When As6P5Sb in Cm, monoclinic is calculated with LDA (remark: doubtful: it includes the strain energy of another functional's geometry), the ΔH_f is 0.10 eV per atom.
When CGe3O8 in C2, monoclinic is calculated with PBEsol, the ΔH_f is -1.48 eV per atom.